DFT results

Q: What does RPBE//rev-vdW-DF2 give for Mo(CO)/Mo(111) (remark: the same calculation in rev-vdW-DF2 missed its lab check)?
A: The formation energy (against Mo(s), CH4(g), H2O(g) and H2(g)) is 1.70 eV.

Task: estimate the r²SCAN+rVV10//rev-vdW-DF2 result for Ru(OH)/Ru(0001) (remark: the same calculation in rev-vdW-DF2 missed its lab check).
Answer: formation energy (against Ru(s), H2O(g) and H2(g)) 0.45 eV

Task: estimate the r2SCAN result for interstitial Cl in loosely packed, low-density amorphous InGaZnO4 (5.24 g/cm³) (site where it relaxes to chloride at q = -1, with a Cl–Zn bond of 2.41 Å and a Cl–In bond of 2.63 Å, Fermi level at the CBM, referenced to ½Cl2) (remark: a learned potential made the glass; not checked against measurements; one site in one model).
Answer: formation energy (charge -1) -1.38 eV